DFT results

Au$_2$SbAsTe$_2$ (space group Cc, No. 9) by r2SCAN+rVV10 → shear elastic modulus 25 GPa, E 61 GPa
Pd3B2 (space group R-3c) by r2SCAN → shear elastic modulus 62 GPa, E 166 GPa
GeSi3O8 (space group P3221) by r2SCAN → shear elastic modulus 39 GPa, E 90 GPa
AlSnF$_5$ (space group P2$_1$2$_1$2$_1$, No. 19) by r2SCAN → shear elastic modulus 17 GPa, E 41 GPa
HgCd$_4$O$_5$ (space group I4/m, No. 87) by r2SCAN → shear elastic modulus 43 GPa, E 118 GPa
Na2Mg3F8 (space group C2/m) by r2SCAN+rVV10 → shear elastic modulus 26 GPa, E 67 GPa
InTeSe (space group P2$_1$/c, No. 14) by r2SCAN+rVV10 → shear elastic modulus 13 GPa, E 33 GPa
Na3Li2SrNbNiAs4 (space group P1) by r2SCAN → shear elastic modulus 26 GPa, E 65 GPa
fluorite-type PtGa$_2$ by r2SCAN → shear elastic modulus 24 GPa, E 69 GPa
Ag$_3$Sn$_2$Si$_3$P$_6$ (space group I-43m, No. 217) by r2SCAN+rVV10 → shear elastic modulus 40 GPa, E 103 GPa
SrMn(CO$_3$)$_2$ (space group R-3, No. 148) by r2SCAN+U → shear elastic modulus 30 GPa, E 81 GPa
TlLa$_2$I$_2$ (space group R-3m, No. 166) by r2SCAN → shear elastic modulus 6 GPa, E 16 GPa
PmAl$_2$Ge$_2$ (space group P-3m1, No. 164) by PBEsol → shear elastic modulus 37 GPa, E 96 GPa
Ta$_2$As (space group P4/nmm, No. 129) by r2SCAN+rVV10 → shear elastic modulus 85 GPa, E 212 GPa
Be$_2$ZnPo$_3$ (space group Fdd2, No. 43) by r2SCAN → shear elastic modulus 29 GPa, E 72 GPa
SrPbDyTaO$_6$ (space group P2$_1$/c, No. 14) by r2SCAN → shear elastic modulus 64 GPa, E 163 GPa